[r2SCAN+rVV10] Zn₄TeSe₃ (R3m, rhombohedral), B interstitial (Bᵢ): volume change on inserting one B atom = 18.2 Å³, change in total magnetization of the cell upon insertion of one B atom = 1 μB